formula  symmetry  method  result
Ga1 In1 Se2 Te2 Zn1  No. 5  r2SCAN+rVV10 shifted to the HSE06 gap  refractive index n (λ → ∞) 2.78; electronic part of the relative permittivity (ε<sub>el</sub>) 7.70; refractive index at 589 nm 3.19; birefringence in the long-wavelength limit 0.066; birefringence Δn at 589 nm 0.088; lowest photon energy with direct absorption coefficient α<sub>dir</sub> ≥ 1 μm⁻¹ 2.01 eV
Cl8 Li2 Rb1 Ru1  No. 2  r2SCAN+rVV10  density of states effective mass for electrons 13 m_e; conduction-band effective DOS at 300 K 1.2e+21 cm⁻³; CB1–CB2 separation within the CBM spin channel 0.07 eV; effective mass (holes) 2.0 m_e; DOS effective mass m*<sub>DOS</sub> (holes) 4.9 m_e; valence band effective density of states N<sub>v</sub> at 300 K 2.7e+20 cm⁻³
Sc6MnCo2  Immm  r²SCAN  avg. Bader vol. (Sc) 14.8 Å^3; avg. Bader vol. (Mn) 34.8 Å^3; avg. Bader vol. (Co) 27.3 Å^3
Ag2 Ba1 Sr1  No. 225  r²SCAN  imaginary part of the dielectric constant due to interband transitions at 3 eV 7.8; imaginary part of the dielectric constant due to interband transitions at 5 eV 3.6
C<sub>10</sub>H<sub>8</sub>CuN<sub>2</sub>O<sub>6</sub>PV  No. 2  r2SCAN+rVV10  density of states effective mass for electrons 20 m_e; conduction-band effective DOS at 300 K 2.3e+21 cm⁻³; CB1–CB2 separation within the CBM spin channel 0.42 eV; DOS effective mass m*<sub>DOS</sub> (holes) 18 m_e; valence band effective density of states N<sub>v</sub> at 300 K 1.9e+21 cm⁻³; energy separation to the next valence band of the same spin 0.26 eV
La2 Mg1 O6 Sn1  No. 148  r²SCAN  modulus of the magnesium nuclear quadrupole coupling e²Qq/h 2.05 MHz; highest NQR transition frequency for Mg 0.614 MHz; main component V<sub>zz</sub> of the EFG tensor at Sn 1.83 ×10²¹ V/m²; tin electric field gradient (EFG) asymmetry parameter 0.00; main component V<sub>zz</sub> of the EFG tensor at O 3.88 ×10²¹ V/m²; oxygen electric field gradient (EFG) asymmetry parameter 0.59
K<sub>2</sub>Mn(SO<sub>4</sub>)<sub>2</sub>·2H<sub>2</sub>O  No. 2  r2SCAN+U  H–O nearest-neighbor distance 0.97 Å; S–O nearest-neighbor distance 1.47 Å; Mn–O nearest-neighbor distance 2.16 Å; K–O nearest-neighbor distance 2.73 Å
Ga3 La2 Mg1 Ni4  No. 115  r²SCAN  color coordinate L* 81; a* coordinate in CIELAB color space 1; b* value 6; metric chroma C*<sub>ab</sub> 6
Ba2YInS5  Cmc21  r2SCAN+rVV10  Ba 5p orbital occupancy per atom 6.0; occupied Ba 5p band centre relative to the VBM -11.61 eV; Y 4d orbital occupancy per atom 1.8; In 5s orbital occupancy per atom 0.9; occupied In 5s band centre relative to the VBM -6.10 eV; In 5p orbital occupancy per atom 1.6
Ga5O7(OH)  P63mc  r2SCAN shifted to the HSE06 gap  refractive index n (λ → ∞) 1.86; electronic part of the relative permittivity (ε<sub>el</sub>) 3.48; refractive index at 589 nm 1.89; birefringence in the long-wavelength limit 0.033; birefringence Δn at 589 nm 0.035; V-number 49
germanium(IV) sulfate  No. 12  r2SCAN+rVV10  electron effective mass m* 0.87 m_e
Mn3 Ta2 Ti3  No. 71  r²SCAN  main component V<sub>zz</sub> of the EFG tensor at Ta 7.31 ×10²¹ V/m²; tantalum electric field gradient (EFG) asymmetry parameter 0.90; modulus of the tantalum nuclear quadrupole coupling e²Qq/h 560 MHz; highest NQR transition frequency for Ta 110 MHz
Ba2 Bi1 P1 Zn1  No. 11  r2SCAN+rVV10  pressure coefficient of the band gap dE_g/dP -37.1 meV/GPa; calculated ∂E<sub>g</sub>/∂(ln V) 1.16 eV; calculated change in the smallest direct energy gap per unit volumetric strain 1.52 eV; bulk modulus 31.1 GPa
Bi1 P2 Se3 Y6  No. 12  r2SCAN+rVV10  imaginary part of the dielectric constant due to interband transitions at 0.5 eV 21; imaginary part of the dielectric constant due to interband transitions at 0.75 eV 33; imaginary part of the dielectric constant due to interband transitions at 1 eV 12; imaginary part of the dielectric constant due to interband transitions at 1.25 eV 5.1; imaginary part of the dielectric constant due to interband transitions at 1.5 eV 3.8; imaginary part of the dielectric constant due to interband transitions at 2 eV 4.1
Fr<sub>3</sub>Cm(PO<sub>4</sub>)<sub>2</sub>  No. 164  r2SCAN shifted to the HSE06 gap  lowest photon energy with direct absorption coefficient α<sub>dir</sub> ≥ 1 μm⁻¹ 6.24 eV; calculated absorption onset energy minus bandgap 0.65 eV; lowest photon energy with direct absorption coefficient α<sub>dir</sub> ≥ 10 μm⁻¹ 7.31 eV; direct-transition absorption coefficient α(589 nm) 0.00 per μm; η<sub>max</sub> of an ideal 0.5 μm thick solar cell (direct transitions only) 0.0 %
Cu2 Na2 Se4 Zr1  No. 12  r²SCAN  modulus of the copper nuclear quadrupole coupling e²Qq/h 8.29 MHz; highest NQR transition frequency for Cu 4.27 MHz; main component V<sub>zz</sub> of the EFG tensor at Zr -3.26 ×10²¹ V/m²; zirconium electric field gradient (EFG) asymmetry parameter 0.62; modulus of the zirconium nuclear quadrupole coupling e²Qq/h 13.9 MHz; highest NQR transition frequency for Zr 3.91 MHz
Mg2In  Pmmn  r²SCAN  color coordinate L* 93; a* coordinate in CIELAB color space -1; b* value -1; metric chroma C*<sub>ab</sub> 1
Cu1 F4 Ni1  No. 65  r2SCAN+U  electron effective mass along a 1.6 m_e; electron effective mass along the c axis 2.6 m_e; electron effective mass along b 2.8 m_e
Ba1 Cu1 F6  No. 2  r²SCAN  energy separation to the next valence band of the same spin 0.36 eV
K2 O12 P4 Sr1  No. 82  r²SCAN  pressure coefficient of the band gap dE_g/dP 113 meV/GPa; calculated ∂E<sub>g</sub>/∂(ln V) -3.22 eV; calculated change in the smallest direct energy gap per unit volumetric strain -2.85 eV; bulk modulus 28.5 GPa
O6 Pu1 Sc1 Sr1  No. 163  r²SCAN  total magnetic moment per atom 0.1 μB per atom
Ge2 Sr5  No. 15  r²SCAN  avg. Bader vol. (Sr) 26.6 Å^3; avg. Bader vol. (Ge) 58.8 Å^3
Ni15 Sb4 V1  No. 123  r²SCAN  average volume per atom 12 Å³/atom
K2ZnSnTe4  I-42m  HSE06  calculated smallest valence-to-conduction band separation at the same k-point 1.60 eV; calculated band gap including spin-orbit coupling 1.12 eV; calculated smallest direct gap including spin–orbit coupling (SOC) 1.60 eV